DFT results

trigonal Br6 Cd1 In1 Rb1 in P312 was studied in r2SCAN+rVV10, where its E(VB) − E(VB−1) equals 0.00 eV.
triclinic K1 Nd1 O8 S2 in P-1 was studied in r²SCAN, where its E(VB) − E(VB−1) equals 0.03 eV.
tetragonal Ge1 Sn4 Te5 in I4 was studied in r2SCAN+rVV10, where its E(VB) − E(VB−1) equals 0.30 eV.
Within r²SCAN, orthorhombic Ca2 Li1 N4 Tc1 in Pmn2$_1$ is found to have an E(VB) − E(VB−1) of 0.00 eV.
cubic rubidium lead trichloride was studied in r2SCAN+rVV10, where its E(VB) − E(VB−1) equals 2.30 eV.
Cs3TmAc2Se6 in C2/m was studied in r2SCAN+rVV10, where its E(VB) − E(VB−1) equals 0.00 eV.
Within r²SCAN, orthorhombic Hf1 N3 Rb1 Ti1 in Cmcm is found to have an E(VB) − E(VB−1) of 0.00 eV.
K2SrCeO4 in P2/m was studied in r²SCAN, where its E(VB) − E(VB−1) equals 0.15 eV.
Within r²SCAN, tetragonal Bi1 Mg2 Na2 P1 in P4mm is found to have an E(VB) − E(VB−1) of 0.00 eV.
orthorhombic Be1 S2 Zn1 in Pmc2$_1$ was studied in r²SCAN, where its E(VB) − E(VB−1) equals 0.12 eV.
monoclinic F1 O3 Pm1 Se1 in P2$_1$/m was studied in r²SCAN, where its E(VB) − E(VB−1) equals 0.00 eV.
monoclinic Cd1 Mg1 S2 in C2/m was studied in r²SCAN, where its E(VB) − E(VB−1) equals 0.01 eV.
C9H12INO3 in P21 was studied in r2SCAN+rVV10, where its E(VB) − E(VB−1) equals 0.03 eV.
rhombohedral Ag3 N1 O3 Se1 in R3c was studied in r²SCAN, where its E(VB) − E(VB−1) equals 0.00 eV.
Within r2SCAN+rVV10, monoclinic C$_{12}$H$_{14}$Cl$_2$N$_2$O$_2$ in C2/c is found to have an E(VB) − E(VB−1) of 0.14 eV.
Within r²SCAN, Y4N2S3 in C2/c is found to have an E(VB) − E(VB−1) of 0.14 eV.